First-principles data

Ba2Mg17 [R-3m], Sr substituting for Ba, 1 in 4 by LDA (remark: doubtful: it includes the strain energy of another functional's geometry) → ΔE_sub 0.2 eV